{"formula": "bare copper(111) versus amorphous HfO₂, OH coverage 6.7 nm⁻²", "case": "initial uptake of (cyclopentadienyl)tris(dimethylamido)hafnium after the inhibitor trimethoxy(propyl)silane (100 Pa; a layer with a one-molecule gap in each cell wherever it stays), precursor at 10 Pa", "xc": "transition-state theory on r2SCAN+rVV10 (no better than guessing on published processes)", "remark": "this method missed its lab check on sticking probabilities; first steps on ideal surfaces, not a film's selectivity; one patch of a glass that a learned potential made; this approach missed its lab check on selectivity", "log10[uptake rate on Cu(111) / uptake rate on HfO₂] at 150 °C": 16.2}